Simulation summary

* diamond cubic Si (space group Fd-3m, #227), gold substitutional neighboring a boron substitutional, trigonal C_3v center, charge q = +1: DFT (r2SCAN) average B–Si bond length (3 bonds of the defect B, 64-site supercell, single k-point) 2.060 Å, net spin magnetic moment 1 μB
* the reaction CNH* → CN* + H* on Al-terminated RuAl(100): optB88-vdW//rev-vdW-DF2 (remark: not checked against measurements) reaction energy relative to isolated adsorbed species, without coadsorbate interactions -0.35 eV
* aqueous complexation equilibrium Cu(H2O)4⁺ + NH3 = Cu(NH3)(H2O)2⁺ + 2 H2O: ωB97M-V/SMD//B3LYP-D4 with 12 explicit outer waters (remark: this method missed its lab check; the method's mean absolute error on like measurements is 1.8 log units) log₁₀ K_bind (25 °C) 5.5, standard reaction Gibbs energy at 25 °C -31.6 kJ/mol
* an isolated pair of neutral Na and K atoms, lowest electronic state found, relative to the separate atoms: scalar-relativistic Hartree-Fock (remark: not checked against measurements) E_int at R = 1.5 Å 11.35 eV, E_int at R = 1.6 Å 8.151 eV, E_int at R = 1.8 Å 4.473 eV, E_int at R = 2 Å 2.698 eV, E_int at R = 2.2 Å 1.750 eV, E_int at R = 2.4 Å 1.170 eV
* Pd5AlI2 (space group I4/mmm, #139), structure optimized with r2SCAN: r2SCAN with spin–orbit coupling (remark: without dispersion, so weakly bound layers or chains may lie too far apart) ballistic conductance per unit area across the (001) plane 0.0611 ×10¹⁵ S/m², ballistic conductance per unit area across the (100) plane 0.186 ×10¹⁵ S/m², ballistic conductance per unit area across the (110) plane 0.229 ×10¹⁵ S/m², ballistic conductance per unit area across the (101) plane 0.183 ×10¹⁵ S/m², ballistic conductance per unit area across the (111) plane 0.227 ×10¹⁵ S/m²
* pristine (0001) facet of α-phase Al2O3, F atom (bonded to Al of the surface; F-surface Al 1.64 Å) of reacted MoF6 (split into F4Mo (on Al and O) and 2 × F (on Al)), 0.73 nm⁻² coverage: PBEsol ΔSCF on r2SCAN+rVV10 geometries (remark: not checked against measurements; other products may be lower) E_B(F 1s) − E_B(F 1s, F bonded to Mo in MoF6 gas) -3.63 eV
* interstitial O at the asymmetric 61.9° grain boundary (1 -5 5)/(-7 -1 1) (Σ17) in bcc Mo, site ranked 57 of 60 from the most stable by a learned potential, 0.71 solute atoms per nm²: r2SCAN + Landauer transport (remark: this method missed its lab check on pure metals' clean boundaries) change in specific resistance relative to the clean grain boundary 0.038 fΩ m², Sharvin-corrected specific resistance 0.990 fΩ m², mean electron reflection probability for incidence from the (1 -5 5) grain 53.1 %, mean electron reflection probability for incidence from the (-7 -1 1) grain 55.6 %, area-normalised Landauer conductance, G/A 0.5490 ×10¹⁵ S/m²
* gaseous GaH(OH2), name: aquahydridogallium: ωB97M-V//ωB97X-D3(BJ) ground-state multiplicity 1
* gas-phase reaction Ru(CO)4(OH2) → Ru(CO)3(OH2) + CO: PBE0-D3(BJ) Ru-C bond length to the leaving ligand in the reactant 1.946 Å, cumulative Wiberg-Mayer bond order of the leaving ligand to the remaining fragment 0.80, relaxed force constant of the dissociating bond 206 N/m, q_Bader(LG), reactant (LG = leaving group) -0.22 e, vertical electronic dissociation energy (unrelaxed fragments) 173 kJ/mol
* gas-phase reaction Sn(SiMe3)Cl3 → SnCl3 + SiMe3: ωB97M(2)//PBE0-D3(BJ) ΔH_diss(298 K) of the bond 309.0 kJ/mol
* ordered Hf0.5Zr0.5O2 (space group P-1, #2), titanium atom occupying a zirconium lattice site, alloy with ordered site occupancies: r2SCAN with HSE06 band edges (remark: this method missed its lab check on levels) zero-phonon energy for hole capture at a centre of charge -1 3.99 eV, Franck–Condon shift for hole capture at charge -1 0.89 eV, average phonon energy for hole capture in charge state -1 72 meV, lower bound on the Huang–Rhys factor S for hole capture in charge state -1 12.4, classical barrier for nonradiative hole capture in charge state -1 2.71 eV, 300 K emission peak width (FWHM) for capture of a VBM hole by the -1 charge state 0.63 eV
* rutile TiO2 supercell (12 formula units) containing 1 oxygen vacancy and 2 Nd substituting for Ti, relaxed to zero stress, lowest-energy configuration sampled, SG P1: DFT (PBEsol) (remark: not checked against measurements; the rutile cell is partly reconstructed; the rutile cell can't hold a distortion that may lower it) lowest optical phonon frequency ω(Γ) for the 35-atom cell with no LO-TO correction 46 cm⁻¹, highest optical phonon frequency at q = 0 (35-atom cell, no non-analytical correction) 856 cm⁻¹
* Ca-doped polar orthorhombic ZrO2 (Pca2₁) with Ca on 3.12% of cation sites and charge-compensating vacancies on 1.56% of O sites, 0 GPa, Zr31CaO63 quasirandom supercell, single configuration, single domain, 1-axis on the long axis, 3-axis on the polarization vector as defined from cubic fluorite: DFT (r2SCAN) (remark: not checked against measurements) elastic constant C11 342 GPa, elastic constant C22 373 GPa, elastic constant C33 373 GPa, elastic constant C23 125 GPa, elastic constant C13 105 GPa, elastic constant C12 134 GPa
* N_O defect in a-In-Zn-O (In/Zn = 2/1), O site originally coordinated by Zn (1.90 Å) and two In (2.05, 2.08 Å), E_F at the CBM, referenced to ½N2 and ½O2: DD-PBE0 (remark: a learned potential made the glass; not checked against measurements, and a related check on crystals missed; a single hole may be bound too weakly; one site in one model) formation energy in charge state 0 4.39 eV
* ZnO (space group P63mc, #186), He occupying an interstitial site at the IDB* polarity inversion boundary parallel to (10-10), charge state 0: DFT (r2SCAN) QTAIM charge of He at the energetically most favorable site in the fault -0.05 e, nearest-neighbour distance of He at the lowest-energy site in the fault 2.2 Å, helium Bader net charge away from the fault (bulk-like site) -0.05 e, He nearest-neighbour distance far from the fault plane 2.143 Å, V_rel (far from the fault) 3.2 Å³
* gaseous Ir(MeCp)(cod), cod: 1,5-cyclooctadiene: PBE0-D3(BJ) μ 1.29 D, energy of the highest occupied molecular orbital -5.58 eV, computed ε_LUMO − ε_HOMO 5.38 eV, zero-point vibrational correction 775.9 kJ/mol, standard molar entropy at 298 K 486 J/(mol K), harmonic frequency of the strongest IR band 3008 cm⁻¹